Calculated properties

RPBE gives Ag diffusion along the coincidence interface of Cu(111) with Ta-terminated trigonal Ta2N(0001) (13:9 surface unit cells, twist angle 13.9°, in-plane strain in Ta2N of -1.2% and -1.2%) (remark: the same calculation in r2SCAN missed its lab check; an idealized interface) an energy barrier for migration along [-101] of the pair formed by Ag on a Cu site and a Cu vacancy of 1.13 eV and an energy barrier for migration along [1-21] of the pair formed by Ag on a Cu site and a Cu vacancy of 1.13 eV.
RPBE predicts that Ag diffusion along the coincidence interface of Cu(111) with N-terminated WC-type TaN(0001) (matched at 4:3 surface cells, rotated by 30°, TaN strained by -0.6% and -0.6%) (remark: the same calculation in r2SCAN missed its lab check; an idealized interface) has an energy barrier for migration along [-101] of the pair formed by Ag on a Cu site and a Cu vacancy of 0.69 eV and an energy barrier for migration along [1-21] of the pair formed by Ag on a Cu site and a Cu vacancy of 0.69 eV.